DFT results

Rh3S8 (R-3, #148)
functional: r2SCAN
Rh 4d PDOS per atom integrated over occupied states: 7.9
Rh 4d-band center vs. E_F (occupied states): -3.87 eV
S 3p PDOS per atom integrated over occupied states: 4.2
S 3p-band center vs. E_F (occupied states): -5.29 eV

RhCuGa2 (Cmme, #67)
functional: r2SCAN
Rh 4d PDOS per atom integrated over occupied states: 8.4
Rh 4d-band center vs. E_F (occupied states): -3.32 eV
Cu 3d PDOS per atom integrated over occupied states: 9.7
Cu 3d-band center vs. E_F (occupied states): -3.80 eV
Ga 4s PDOS per atom integrated over occupied states: 1.1
Ga 4s-band center vs. E_F (occupied states): -7.69 eV

YMg2Ag3 (P4/mmm, #123)
functional: r2SCAN
Y 4d PDOS per atom integrated over occupied states: 2.3
Y 4d-band center vs. E_F (occupied states): -1.87 eV
Ag 4d PDOS per atom integrated over occupied states: 9.8
Ag 4d-band center vs. E_F (occupied states): -5.25 eV

YZr2Cu4Si4 (Immm, #71)
functional: r2SCAN
Y 4d PDOS per atom integrated over occupied states: 2.5
Y 4d-band center vs. E_F (occupied states): -2.91 eV
Zr 4d PDOS per atom integrated over occupied states: 3.2
Zr 4d-band center vs. E_F (occupied states): -2.95 eV
Cu 3d PDOS per atom integrated over occupied states: 9.7
Cu 3d-band center vs. E_F (occupied states): -4.10 eV

C17H12FN3OS2 (P-1, #2)
functional: r2SCAN+rVV10
N 2p PDOS per atom integrated over occupied states: 3.4
band center ε_2p − E_VBM of occupied N states: -4.71 eV
S 3p PDOS per atom integrated over occupied states: 3.9
band center ε_3p − E_VBM of occupied S states: -3.06 eV
F 2p PDOS per atom integrated over occupied states: 5.3
band center ε_2p − E_VBM of occupied F states: -6.01 eV

MoTe2 (P63mc, #186)
functional: r2SCAN+rVV10
Mo 4d PDOS per atom integrated over occupied states: 5.4
band center ε_4d − E_VBM of occupied Mo states: -2.29 eV
Te 5s PDOS per atom integrated over occupied states: 1.8
band center ε_5s − E_VBM of occupied Te states: -11.32 eV
Te 5p PDOS per atom integrated over occupied states: 4.1
band center ε_5p − E_VBM of occupied Te states: -3.06 eV

YScGaGe (Amm2, #38)
functional: r2SCAN
Y 4d PDOS per atom integrated over occupied states: 2.2
Y 4d-band center vs. E_F (occupied states): -1.96 eV
Sc 3d PDOS per atom integrated over occupied states: 1.7
Sc 3d-band center vs. E_F (occupied states): -1.45 eV
Ga 4s PDOS per atom integrated over occupied states: 1.1
Ga 4s-band center vs. E_F (occupied states): -6.45 eV

NiCu2Al4 (I4/mmm, #139)
functional: r2SCAN
Ni 3d PDOS per atom integrated over occupied states: 9.0
Ni 3d-band center vs. E_F (occupied states): -2.52 eV
Cu 3d PDOS per atom integrated over occupied states: 9.7
Cu 3d-band center vs. E_F (occupied states): -4.52 eV
Al 3p PDOS per atom integrated over occupied states: 2.4
Al 3p-band center vs. E_F (occupied states): -4.23 eV